Simulation summary

Within r2SCAN, a defect pair of Sc on the Hf site and S on the O site (Sc_Hf–S_O) in m-HfO2 (net charge +1, at the O lattice position having 3 Hf atoms 2.04 to 2.14 Å away) is found to have a Bader charge of one O atom 4.5 Å from the defect center of -1.34 e, a Bader charge of one O atom 4.8 Å from the defect center of -1.33 e, a Bader charge of one O atom 4.9 Å from the defect center of -1.34 e and a Bader charge of one Hf atom 5.4 Å from the defect center of 2.66 e.
A defect pair of an O-site vacancy and Ta on the Zr site (V_O–Ta_Zr) in baddeleyite (ZrO2) (net charge -1, at the O lattice position having 4 Zr atoms 2.15 to 2.27 Å away) was studied in r2SCAN (remark: the vacancy's electrons may be shared out unevenly), where its Bader charge of one O atom 2.0 Å from the defect center equals -1.29 e, its Bader charge of one O atom 2.2 Å from the defect center equals -1.35 e, its Bader charge of one O atom 2.3 Å from the defect center equals -1.36 e, its Bader charge of one Zr atom 2.5 Å from the defect center equals 2.33 e, its Bader charge of one Zr atom 2.6 Å from the defect center equals 2.37 e and its Bader charge of one O atom 2.6 Å from the defect center equals -1.28 e.
Within r2SCAN on r2SCAN+rVV10 geometries, a surface O atom (bonded to 2 H and Zn; donating 2 H bonds to O; 0.5 Å above the adsorbate-free surface's top heavy atom) beside reacted SiHMe3 (split into C3H9Si (on O) and H (on Zn)) on hydroxylated wurtzite ZnO(0001), with 5.6 bridging OH per nm² (coverage 0.92 per nm²) (remark: the slab has an unscreened polarization field; other products may be lower) is found to have an atoms-in-molecules (AIM) charge on O in the ground state of -1.34 e and a final-state partial charge on O from Bader analysis, including the charge of the core hole of -0.85 e.
A surface O atom (bonded to H and 3 La; donating an H bond to Br; 0.4 Å above the adsorbate-free surface's top heavy atom) beside reacted HBr (split into Br (on La) and H (on O)) on La2O3(0001) (hexagonal phase, clean surface) (surface concentration Γ = 0.83 nm⁻²) was studied in r2SCAN on r2SCAN+rVV10 geometries (remark: other products may be lower), where its atoms-in-molecules (AIM) charge on O in the ground state equals -1.39 e.
A surface O atom (bonded to H and Si, and to Sr of the adsorbate; 0.4 Å below the adsorbate-free surface's top heavy atom) beside intact adsorbed SrCp2 on α-cristobalite SiO2(101) with 4.9 Q³ silanols/nm² (surface concentration Γ = 0.61 nm⁻²) was studied in r2SCAN on r2SCAN+rVV10 geometries, where its atoms-in-molecules (AIM) charge on O in the ground state equals -1.53 e and its final-state partial charge on O from Bader analysis, including the charge of the core hole equals -0.92 e.
A surface O atom (bonded to 3 Ti, and to Cl of the adsorbate; 0.5 Å below the adsorbate-free surface's top heavy atom) beside intact adsorbed ClF3 on bare anatase-phase TiO2 (101) substrate (surface concentration Γ = 0.86 nm⁻²) was studied in r2SCAN on r2SCAN+rVV10 geometries (remark: at best metastable, as a reacted form is lower), where its atoms-in-molecules (AIM) charge on O in the ground state equals -1.10 e and its final-state partial charge on O from Bader analysis, including the charge of the core hole equals -0.74 e.
Within r2SCAN on r2SCAN+rVV10 geometries, an O atom (in CH3O; bonded to C, and to W of the surface) of reacted Si(nPr)(OMe)3 (split into C5H13O2Si (on W) and CH3O (on W)) on clean W(110) surface (surface concentration Γ = 0.67 nm⁻²) (remark: other products may be lower) is found to have an atoms-in-molecules (AIM) charge on O in the ground state of -1.15 e, a final-state partial charge on O from Bader analysis, including the charge of the core hole of -0.73 e and a Bader electrons gained by the adsorbate upon core-hole creation (overestimates the charge transfer) of 0.53.
A surface O atom (bonded to 2 Ta, and to Al of the adsorbate; 1.7 Å below the adsorbate-free surface's top heavy atom) beside the adsorbed product of the step O-H* + AlMe2(OiPr) → O-AlMe(OiPr)* + CH4 on amorphous Ta2O5 surface with OH at an areal density of 4.7 nm⁻² (surface concentration Γ = 0.79 nm⁻²) was studied in r2SCAN on r2SCAN+rVV10 geometries (remark: one small patch, and a learned potential made the glass; the surface is metastable, as it has a lower form; the product may have lower forms), where its atoms-in-molecules (AIM) charge on O in the ground state equals -1.38 e and its final-state partial charge on O from Bader analysis, including the charge of the core hole equals -0.83 e.
Within r2SCAN, a defect pair of Ti on the Hf site and La on the Hf site (Ti_Hf–La_Hf) in zircon-type HfSiO4 (charge state -1) is found to have a Bader charge of one O atom 3.4 Å from the defect center of -1.47 e, an average partial charge from Bader analysis of 2 oxygen atoms 3.6 Å away from the defect center of -1.50 e, a Bader charge of one O atom 3.8 Å from the defect center of -1.45 e, a Bader charge of one O atom 4.1 Å from the defect center of -1.49 e and a Bader charge of one Hf atom 5.0 Å from the defect center of 2.72 e.
A defect pair of a Ge-site vacancy and Hf on the Ge site (V_Ge–Hf_Ge) in alpha-quartz GeO2 (space group P3_121, no. 152) (charge state 0) was studied in r2SCAN, where its Bader charge of one O atom 3.4 Å from the defect center (2nd highest of 3 distinct values at that distance) equals -0.62 e, its QTAIM charge on one O atom 3.4 Å away from the defect center (highest of the 3 different values there) equals -0.55 e, its Bader charge of one O atom 3.5 Å from the defect center equals -1.27 e, its Bader charge of one O atom 3.6 Å from the defect center equals -1.27 e, its Bader charge of one Ge atom 3.7 Å from the defect center equals 2.48 e and its Bader charge of one O atom 4.0 Å from the defect center equals -1.29 e.
A defect pair of a Mg-site vacancy and Ti on the Mg site (V_Mg–Ti_Mg) in MgO (charge 0, atom: O with 1 Ti at 1.89 Å and 4 Mg at 2.05 to 2.25 Å, 1.9 Å from the defect) was studied in r2SCAN, where its QTAIM atomic charge of O in the ground state equals -1.42 e and its shift in the QTAIM atomic charge of O from its value in the defect-free crystal equals 0.25 e.
F on O's site next to interstitial H in rhombohedral LaAlO3 (space group R-3c) (charge 0, atom: O with 2 Al at 1.87 to 1.94 Å and 4 La at 2.34 to 3.15 Å, 2.1 Å from the defect) was studied in r2SCAN, where its QTAIM atomic charge of O in the ground state equals -1.51 e and its shift in the QTAIM atomic charge of O from its value in the defect-free crystal equals 0.04 e.
Within r2SCAN, a defect pair of Ti on the In site and N on the O site (Ti_In–N_O) in bixbyite In2O3 (net charge +2, at the In lattice position having 6 O atoms 2.13 to 2.23 Å away) is found to have a Bader charge of one O atom 1.5 Å from the defect center of -0.89 e, a Bader charge of one O atom 2.3 Å from the defect center of -1.27 e, a Bader charge of one O atom 2.4 Å from the defect center of -1.27 e, a Bader charge of one O atom 2.5 Å from the defect center of -1.27 e, a Bader charge of one O atom 2.8 Å from the defect center of -1.28 e and an average partial charge from Bader analysis of 3 indium atoms 3.1 Å away from the defect center of 1.90 e.
Within r2SCAN, Ga on Hf's site next to La on Hf's site in HfZrO4 (space group Pc) (polar orthorhombic phase, Hf and Zr in alternate (001) planes, charge -2) is found to have a Bader charge of one O atom 1.2 Å from the defect center of -1.31 e, a Bader charge of one O atom 1.8 Å from the defect center of -1.35 e, a Bader charge of one O atom 2.3 Å from the defect center of -1.33 e, an average partial charge from Bader analysis of 2 oxygen atoms 2.8 Å away from the defect center of -1.33 e, a Bader charge of one O atom 2.9 Å from the defect center of -1.34 e and a Bader charge of one O atom 3.0 Å from the defect center of -1.34 e.
A defect pair of Zr on the Ga site and Li on the Ga site (Zr_Ga–Li_Ga) in monoclinic Ga2O3 (net charge -1, at the Ga lattice position having 6 O atoms 1.94 to 2.07 Å away) was studied in r2SCAN, where its Bader charge of one O atom 1.4 Å from the defect center equals -1.28 e, its Bader charge of one O atom 1.6 Å from the defect center equals -1.32 e, its Bader charge of one O atom 2.4 Å from the defect center equals -1.30 e, its Bader charge of one O atom 2.5 Å from the defect center equals -1.31 e, its Bader charge of one O atom 2.6 Å from the defect center equals -1.32 e and its Bader charge of one O atom 2.7 Å from the defect center equals -1.34 e.
An O atom (bonded to 3 Al at 1.76 to 1.94 Å; 2.7 Å from the defect's centre; 3.6 Å into the amorphous Al2O3 from the electrode's outer plane) at interstitial Cl (2.2 Å into the amorphous Al2O3 from the electrode's outer plane) in a stack of Mo(110)/a-Al2O3/Mo(110) (+6.2 O/nm²) was studied in r2SCAN (remark: one small model of the interface; the stack has a lower, rebuilt form; includes a wider rearrangement of the stack), where its oxygen net charge from Bader partitioning of the ground-state density equals -1.72 e and its increase in electron population on the core-hole atom from states within about 1 eV of the Fermi energy equals 0.00.
Within r2SCAN on r2SCAN+rVV10 geometries, an O atom (bonded to H and C, and to Si of the surface; donating an H bond to O) of intact adsorbed hexafluoroacetylacetone (enol) on bare (0001) β-Si3N4 (surface concentration Γ = 0.67 nm⁻²) (remark: the surface is metastable, as it has a lower form; at best metastable, as a reacted form is lower) is found to have an atoms-in-molecules (AIM) charge on O in the ground state of -1.33 e, a final-state partial charge on O from Bader analysis, including the charge of the core hole of -0.84 e and a Bader electrons gained by the adsorbate upon core-hole creation (overestimates the charge transfer) of 0.38.
Ca on Al's site next to La on Al's site in alpha-Al2O3 (space group R-3c) (charge -1, atom: O with 2 Al at 1.78 to 1.89 Å, 1 La at 2.12 Å and 1 Ca at 2.24 Å, 2.1 Å from the defect) was studied in r2SCAN, where its QTAIM atomic charge of O in the ground state equals -1.52 e and its shift in the QTAIM atomic charge of O from its value in the defect-free crystal equals 0.15 e.
Within r2SCAN, a defect pair of Ge on the Y site and Ge on the Y site (Ge_Y–Ge_Y) in C-type Y2O3 (charge +2, on the Y site with 6 O at 2.25 to 2.33 Å, atom: O with 1 Ge at 1.82 Å and 3 Y at 2.44 to 2.58 Å, 1.8 Å from the defect) is found to have a QTAIM atomic charge of O in the ground state of -1.39 e and a shift in the QTAIM atomic charge of O from its value in the defect-free crystal of 0.08 e.
An O atom (bonded to Ru) of intact adsorbed RuO4 on clean Al(111) surface (surface concentration Γ = 0.91 nm⁻²) was studied in r2SCAN on r2SCAN+rVV10 geometries (remark: at best metastable, as a reacted form is lower), where its atoms-in-molecules (AIM) charge on O in the ground state equals -0.66 e.
A defect pair of O on the N site and N on the B site (O_N–N_B) in hexagonal BN (at the measured lattice, charge -1, atom: O with 2 B at 1.37 Å, part of the defect) was studied in r2SCAN, where its QTAIM atomic charge of O in the ground state equals -1.59 e.
An O atom (in C5HF6O2; bonded to C, and to Cu of the surface; one of 2 alike) of reacted hexafluoroacetylacetone (enol) (split into C5HF6O2 (on Cu) and H (on O)) on bare Cu2O(111) surface (surface concentration Γ = 0.81 nm⁻²) was studied in r2SCAN on r2SCAN+rVV10 geometries (remark: another termination may be more stable; the surface is metastable, as it has a lower form; includes a rearrangement of the slab; other products may be lower; less sure, as electrons probably drifted into a level that the hole pulls down), where its final-state partial charge on O from Bader analysis, including the charge of the core hole equals -0.74 e and its Bader electrons gained by the adsorbate upon core-hole creation (overestimates the charge transfer) equals 0.34.
one additional O atom incorporated in an amorphous Mo36Si18N46 matrix (in one cell, at the most stable site, with nearby atoms Si 1.65, Mo 2.03, Mo 2.08 Å away) was studied in r2SCAN (remark: a learned potential made the glass), where its Bader charge Q_B of oxygen equals -1.44 e, its rough estimate of the partial volume of oxygen equals 13.4 Å³, its change in the cell's magnetic moment on adding O equals -0.09 Bohr magnetons and its maximum host-atom displacement (Mo atom) equals 0.64 Å.
An O atom (in MoO2; bonded to Mo) of the adsorbed product of the step MoO2Cl* → MoO2* + Cl* (earlier: MoO2Cl2 dissociates at its bond to Cl) on Ge(100)-p(2×2) (clean, buckled dimers) (surface concentration Γ = 0.78 nm⁻²) was studied in r2SCAN on r2SCAN+rVV10 geometries (remark: the product may have lower forms), where its atoms-in-molecules (AIM) charge on O in the ground state equals -0.87 e.